Q: What does CCSD(T)//ωB97X-D3(BJ) give for the reaction NiCl₂(g) + e⁻ → NiCl(g) + Cl⁻(g) (remark: not checked against measurements)?
A: The 0 K thermochemical limit for the reaction is 0.40 eV.

Task: estimate the PBE0-D3(BJ)//ωB97X-D3(BJ) result for the reaction MgCl(OH)(g) + e⁻ → Mg(OH)(g) + Cl⁻(g) (remark: not checked against measurements).
Answer: 0 K thermochemical limit for the reaction 1.14 eV

Task: estimate the ωB97M-V//ωB97X-D3(BJ) result for the gas-phase DEA pathway of V(SH)₃ with V(SH)₂⁻ as the ionic fragment and SH as the neutral fragment (remark: not checked against measurements).
Answer: 0 K thermochemical limit for the reaction 1.13 eV

Task: estimate the PBE0-D3(BJ)//ωB97X-D3(BJ) result for Zn(CF₃)(g) + e⁻ → Zn(g) + CF₃⁻(g) (remark: not checked against measurements).
Answer: 0 K thermochemical limit for the reaction -0.82 eV

Task: estimate the PBE0-D3(BJ)//ωB97X-D3(BJ) result for the gas-phase dissociative electron attachment e⁻ + BF(NH2)2 → BF(NH2)⁻ + NH2 (remark: not checked against measurements).
Answer: 0 K thermochemical limit for the reaction 5.15 eV

Q: What does r²SCAN-D4//ωB97X-D3(BJ) give for the gas-phase dissociative electron attachment e⁻ + ZnEtF → ZnEt + F⁻ (remark: not checked against measurements)?
A: The 0 K thermochemical limit for the reaction is 2.15 eV.

Task: estimate the B2GP-PLYP-D3(BJ)//ωB97X-D3(BJ) result for the gas-phase dissociative electron attachment e⁻ + n-C3F7OCF=CF2 → CF3CF2CFOCFCF2⁻ + F (parent molecule: perfluoro(propyl vinyl ether)) (remark: not checked against measurements).
Answer: 0 K thermochemical limit for the reaction 2.70 eV

Q: What does r²SCAN-D4//ωB97X-D3(BJ) give for the gas-phase dissociative ionization e⁻ + SiFCl3 → SiFCl2⁺ + Cl + 2 e⁻ (remark: not checked against measurements)?
A: The 0 K thermochemical limit for the reaction is 12.96 eV.

Task: estimate the r²SCAN-D4//ωB97X-D3(BJ) result for the gas-phase DEA reaction e⁻ + ZnO → Zn + O⁻ (remark: not checked against measurements; the neutral has a lower form).
Answer: 0 K thermochemical limit for the reaction -0.03 eV

Task: estimate the CCSD(T)//ωB97X-D3(BJ) result for the reaction AlFI₂(g) + e⁻ → AlI₂⁺(g) + F(g) + 2e⁻ (remark: not checked against measurements).
Answer: 0 K thermochemical limit for the reaction 13.66 eV

Task: estimate the r²SCAN-D4//ωB97X-D3(BJ) result for the SbOCl₂⁻ + Cl dissociation channel of electron attachment to an isolated SbOCl₃ molecule (remark: not checked against measurements).
Answer: 0 K thermochemical limit for the reaction -1.36 eV

Q: What does PBE0-D3(BJ)//ωB97X-D3(BJ) give for the gas-phase dissociative electron attachment e⁻ + Te(NMe2)(OH) → Te(OH)⁻ + NMe2 (remark: not checked against measurements)?
A: The 0 K thermochemical limit for the reaction is 0.15 eV.

Task: estimate the ωB97M-V//ωB97X-D3(BJ) result for the gas-phase dissociative electron attachment e⁻ + TeMe(CF3) → TeMe⁻ + CF3 (remark: not checked against measurements).
Answer: 0 K thermochemical limit for the reaction 0.65 eV

Q: What does CCSD(T)//ωB97X-D3(BJ) give for the gas-phase dissociative ionization e⁻ + SnFCl3 → SnFCl2 + Cl⁺ + 2 e⁻ (remark: not checked against measurements)?
A: The 0 K thermochemical limit for the reaction is 16.51 eV.

Task: estimate the CCSD(T)//ωB97X-D3(BJ) result for the gas-phase dissociative electron attachment e⁻ + InBr → In⁻ + Br (remark: not checked against measurements; an atom's spin-orbit lowering may be too small).
Answer: 0 K thermochemical limit for the reaction 3.52 eV

Task: estimate the PBE0-D3(BJ)//ωB97X-D3(BJ) result for the appearance of H⁺ from gaseous BaH₂ under electron impact (co-products: BaH + 2 e⁻) (remark: not checked against measurements).
Answer: 0 K thermochemical limit for the reaction 15.96 eV

Q: What does B2GP-PLYP-D3(BJ)//ωB97X-D3(BJ) give for the gas-phase dissociative ionization e⁻ + MoCl3(PMe3) → MoCl2(PMe3)⁺ + Cl + 2 e⁻ (remark: not checked against measurements; a ground state's spin is unsure)?
A: The 0 K thermochemical limit for the reaction is 10.44 eV.

Q: What does B2GP-PLYP-D3(BJ)//ωB97X-D3(BJ) give for the gas-phase ion-pair formation e⁻ + HfCl(OMe) → HfCl⁺ + OCH3⁻ + e⁻ (remark: not checked against measurements; the spin-orbit correction may lower a closed shell slightly too much)?
A: The 0 K thermochemical limit for the reaction is 10.98 eV.

Task: estimate the CCSD(T)//ωB97X-D3(BJ) result for the gas-phase dissociative ionization e⁻ + tBuCOOH → CH3C(CH2)(CH3)C(O)OH + H⁺ + 2 e⁻ (parent molecule: pivalic acid).
Answer: 0 K thermochemical limit for the reaction 17.95 eV

Task: estimate the B2GP-PLYP-D3(BJ)//ωB97X-D3(BJ) result for the gas-phase ion-pair formation e⁻ + WF5(NHtBu) → WF4(NHtBu)⁺ + F⁻ + e⁻ (remark: not checked against measurements).
Answer: 0 K thermochemical limit for the reaction 8.80 eV

Task: estimate the PBE0-D3(BJ)//ωB97X-D3(BJ) result for the gas-phase dissociative ionization e⁻ + SnH2Ph → SnH2⁺ (as loosely held pieces) + Ph + 2 e⁻ (remark: not checked against measurements).
Answer: 0 K thermochemical limit for the reaction 9.92 eV

Q: What does ωB97M-V//ωB97X-D3(BJ) give for the gas-phase dissociative ionization e⁻ + RhH(PF3)4 → RhH(PF3)3 + PF3⁺ + 2 e⁻ (remark: not checked against measurements)?
A: The 0 K thermochemical limit for the reaction is 12.69 eV.

Task: estimate the PBE0-D3(BJ)//ωB97X-D3(BJ) result for the gas-phase dissociative ionization e⁻ + InH2(NHMe) → InH(NHMe) + H⁺ + 2 e⁻ (remark: not checked against measurements).
Answer: 0 K thermochemical limit for the reaction 16.57 eV

Q: What does PBE0-D3(BJ)//ωB97X-D3(BJ) give for the gas-phase dissociative ionization e⁻ + In(SiMe3)Cl2 → In(SiMe3)Cl⁺ (rearranged) + Cl + 2 e⁻ (remark: not checked against measurements)?
A: The 0 K thermochemical limit for the reaction is 8.93 eV.

Q: What does PBE0-D3(BJ)//ωB97X-D3(BJ) give for the IrH⁻ + O dissociation channel of electron attachment to an isolated Ir(O)H molecule (remark: not checked against measurements)?
A: The 0 K thermochemical limit for the reaction is 3.42 eV.

Q: What does PBE0-D3(BJ)//ωB97X-D3(BJ) give for the gas-phase ion-pair formation e⁻ + GeMe3(vinyl) → GeMe2(vinyl)⁺ + CH3⁻ + e⁻ (remark: not checked against measurements)?
A: The 0 K thermochemical limit for the reaction is 9.55 eV.

Q: What does PBE0-D3(BJ)//ωB97X-D3(BJ) give for the gas-phase dissociative ionization e⁻ + ZnCl(OtBu) → ZnCl + OtBu⁺ (rearranged) + 2 e⁻ (remark: not checked against measurements)?
A: The 0 K thermochemical limit for the reaction is 9.35 eV.

Q: What does r²SCAN-D4//ωB97X-D3(BJ) give for the gas-phase DEA pathway of As(SiH₃)₃ with As(SiH₃)₂⁻ as the ionic fragment and SiH₃ as the neutral fragment (remark: not checked against measurements)?
A: The 0 K thermochemical limit for the reaction is 0.55 eV.

Task: estimate the CCSD(T)//ωB97X-D3(BJ) result for the appearance of F⁺ from gaseous WF₅Cl under electron impact (co-products: WF₄Cl + 2 e⁻) (remark: not checked against measurements; some of this molecule's thresholds have a large triples correction).
Answer: 0 K thermochemical limit for the reaction 21.95 eV

Q: What does r²SCAN-D4//ωB97X-D3(BJ) give for the gas-phase reaction e + Cr(CO)₅ → CO⁺ + Cr(CO)₄ + 2e?
A: The 0 K thermochemical limit for the reaction is 15.69 eV.

Q: What does ωB97M-V//ωB97X-D3(BJ) give for the appearance of Cl⁺ from gaseous AlHCl₂ under electron impact (co-products: AlHCl + 2 e⁻) (remark: not checked against measurements)?
A: The 0 K thermochemical limit for the reaction is 18.10 eV.

Task: estimate the B2GP-PLYP-D3(BJ)//ωB97X-D3(BJ) result for the gas-phase ion-pair formation e⁻ + ZnEt2(NMe3) → ZnEt(NMe3)⁺ + C2H5⁻ + e⁻ (remark: not checked against measurements).
Answer: 0 K thermochemical limit for the reaction 7.74 eV